short-circuited thin-film capacitor of (001)-oriented P4mm BaTiO3 contacted by the IrO2 planes of two SrIrO3(001) electrodes, abrupt interfaces, cubic-phase perovskite SrIrO3 strained to match a single-domain, BaO-terminated film of 17 cation planes | RPBE on r2SCAN+rVV10 geometries (remark: not checked against measurements; a band edge is near the Fermi level in r2SCAN+rVV10, so carriers may spill into the film) | out-of-plane electric field E_film (negative if opposed to the polarization P): -2.3 MV/cm
InGaZnO4 (amorphous, 6.9 surface OH per nm²), Cl atom (in ClHSi; bonded to Si; accepting an H bond from O) of the adsorbed product of the step O-H* + O-SiHCl2* → (O)2SiHCl* + HCl (earlier: SiHCl3 binds at O-H and loses Cl as HCl), surface coverage 0.86 nm⁻² | r2SCAN ΔSCF on r2SCAN+rVV10 geometries (remark: its lab check passed, but had no case like this; one small patch, and a learned potential made the glass; the surface is metastable, as it has a lower form; the product may have lower forms) | binding energy Eb of the chlorine 2p3/2 level with respect to the vacuum level of the surface without adsorbates (calibrated to one measured line): 204.52 eV
β-trisilicon tetranitride, tantalum interstitial | r2SCAN with HSE06 band edges (remark: a lower state may be missing) | ZPL energy for hole capture by the +1 charge state: 3.13 eV | relaxation energy for hole capture in charge state +1: 0.65 eV | avg. phonon energy (h⁺ capture at q = +1): 88 meV | lower limit of the Huang-Rhys parameter for hole capture at q = +1: 7.4 | ΔEb (classical, nonradiative hole capture, q = +1): 2.35 eV | emission linewidth at 300 K for hole capture by the +1 charge state: 0.58 eV
SF6 on the bare p(2×2)-reconstructed Si(100) surface with buckled dimers, adsorbed as the whole molecule, 0.85 per square nanometre | r2SCAN+rVV10 (remark: this method missed its lab check; at best metastable, as a reacted form is lower in r2SCAN+rVV10) | adsorption energy, defined as E(adsorbate/surface) − E(surface) − E(free adsorbate): -0.26 eV
substitutional W on Ti sites at the (113) twin boundary of C54-TiSi2, one impurity atom per 0.72 nm², a being the shortest cell edge and c the longest | RPBE (remark: not checked against measurements; the fracture surfaces are metastable) | ΔW_sep per solute atom (Rice-Wang), solute at the most stable site of either fracture surface, negative for embrittlement: -0.10 eV
gaseous InMe2(OSiH3), name: dimethyl(siloxo)indium | ωB97X-D3(BJ) | Hirshfeld charge of the indium atom: 0.69 e | Hirshfeld charge on each CH3 ligand: -0.14 e | Hirshfeld charge on the siloxo ligand: -0.41 e
gaseous NHCl⁺, cation of: chlorohydridonitrogen | ωB97M-V//ωB97X-D3(BJ) (remark: a ground state's spin is unsure) | multiplicity of the most stable spin state: 3
HfO2 (polar orthorhombic, No. 29) doped with Al on 6.25% of cation sites and F on 3.12% of anion sites, 0 GPa, Hf30Al2O62F2 quasirandom supercell, single configuration | GGA-PBEsol (remark: not checked against measurements) | calculated E_gap (counting any defect levels): 4.38 eV
CO adsorbed on bare anatase TiO2(101), coverage 0.86 per nm², intact | r2SCAN+rVV10 | adsorption energy, defined as E(adsorbate/surface) − E(surface) − E(free adsorbate): -0.51 eV
W (wolfram) (space group Im-3m), self-supporting film (orientation (110), thickness 1.12 nm), 5-atomic-layer film with current flowing along [1-1-1] at 300 K | PBEsol on rescaled r2SCAN geometries (remark: not checked against measurements) | Sharvin conductance per width GSh/W at a Fermi-level offset of -0.2 eV: 16.3 G₀/nm | Sharvin conductance per width GSh/W at a Fermi-level offset of -0.1 eV: 16.6 G₀/nm | Sharvin conductance per width GSh/W at a Fermi-level offset of +0.1 eV: 19.4 G₀/nm | Sharvin conductance per width GSh/W at a Fermi-level offset of +0.2 eV: 20.7 G₀/nm
aqueous half-reaction [MnF(H2O)5]²⁺ + e⁻ ⇌ [MnF(H2O)5]⁺ | PBE0-D3(BJ)/SMD//B3LYP-D4 with 12 explicit outer waters (remark: the method's mean absolute error on like measurements is 0.19 V) | standard reduction potential vs. SHE: 1.31 V
lone sodium adatom on suspended monolayer graphene with a subnanometre one-ring pore (six C atoms removed) whose 6 edge atoms are each capped by one hydrogen atom, at its landing site | r2SCAN+rVV10 (remark: this method missed its lab check) | perpendicular distance from the mid-plane of the sheet: 2.10 Å